{"compound": "ilmenite-type ZnTiO3", "space_group": "R-3", "method": "PW91", "remark": "doubtful: it includes the strain energy of another functional's geometry", "heat of formation [eV atom⁻¹]": -2.5, "experimental value": "formation enthalpy -309.1 kcal/mol (298 K)"}